Computed values

Q: What does AFQMC on cohesion (with the RPA's size correction) give for MgAlON (Pca21)?
A: The atomisation energy per atom calculated with AFQMC is 5.44 eV/atom and the correlation share of E_coh is 32 %.